| Formula | Symmetry | Theory | Remark | Result |
|---|---|---|---|---|
| VMnIrNi | Pmmm, No. 47 | GGA-PBEsol | doubtful | heat of formation -0.33 eV per atom |
| Ag3AsSe4 | P-43m | r²SCAN | without LO-TO splitting | highest phonon wavenumber at q = 0 (without LO–TO splitting) 233 cm⁻¹ |